DFT-PBE predicts that CoPdSi2 in P2_1, #4 (biaxially strained by -0.8% in the (001) plane) has a lattice constant a of 4.603 Å, a lattice constant b of 4.626 Å, a lattice constant c of 4.705 Å, a density of 7.346 g/cm³, a mean distance to the nearest neighbour of 2.398 Å and a shortest distance from Co to its first shell of neighbours of 2.360 Å.

DFT-PBEsol predicts that rutile-type CrO2 (rutile-type starting structure) has a lattice constant a of 4.397 Å, a lattice constant c of 2.890 Å, a density of 4.993 g/cm³, a mean distance to the nearest neighbour of 1.886 Å and a shortest distance from Cr to another atom of 1.886 Å. Experimentally, it has a = 4.421 Å (rutile) and a density of 4.9 g/cm³.

DFT-PBE predicts that Si2CGe in R3m, #160 (biaxially strained by +4.5% in the (0001) plane) has a lattice constant a of 3.718 Å, a lattice constant c of 17.51 Å, a density of 3.347 g/cm³, a mean distance to the nearest neighbour of 2.093 Å, a shortest distance from C to its first shell of neighbours of 1.910 Å and a longest distance from C to its first shell of neighbours of 2.235 Å.

DFT-PBE gives MgCuZn4O6 in P3m1 a lattice constant a of 3.279 Å, a lattice constant c of 15.81 Å, a density of 5.024 g/cm³, a mean distance to the nearest neighbour of 1.990 Å, a shortest distance from Mg to its first shell of neighbours of 1.978 Å and a longest distance from Mg to its first shell of neighbours of 2.004 Å.

DFT-r2SCAN gives AlGaHfMoO8 in Cm (-1.2% biaxial strain in the (010) plane) a lattice constant a of 12.32 Å, a lattice constant b of 3.834 Å, a lattice constant c of 6.414 Å, a density of 5.737 g/cm³, a mean distance to the nearest neighbour of 1.842 Å and a shortest distance from Mo to its first shell of neighbours of 1.763 Å.

DFT-PBE predicts that HfZrNbN3 in P3m1, #156 has a lattice constant a of 3.203 Å, a lattice constant c of 15.61 Å, a density of 9.692 g/cm³, a mean distance to the nearest neighbour of 2.247 Å, a shortest distance from N to its first shell of neighbours of 2.220 Å and a longest distance from N to its first shell of neighbours of 2.317 Å.

DFT-r2SCAN predicts that Li4Cd2PbGeS8 in Pm, #6 (at a pressure of 0.5 GPa) has a lattice constant a of 6.473 Å, a lattice constant b of 7.922 Å, a lattice constant c of 6.903 Å, a density of 3.701 g/cm³, a mean distance to the nearest neighbour of 2.366 Å and a mean distance from the Pb site to its 4 nearest neighbours of 2.492 Å.

DFT-PBE predicts that ordered ZnGa0.5Al1.5O4 in Cm, #8 has a lattice constant a of 17.34 Å, a lattice constant b of 3.119 Å, a lattice constant c of 5.404 Å, a density of 4.678 g/cm³, a mean distance to the nearest neighbour of 1.923 Å and a β of the conventional cell of 95.95 °.